First-principles data

vdW-DF-cx predicts that 2H-WTe2 [P63/mmc] has a minimum optical phonon frequency ω_min at the Γ point (imaginary modes negative) of 27.02 1/cm.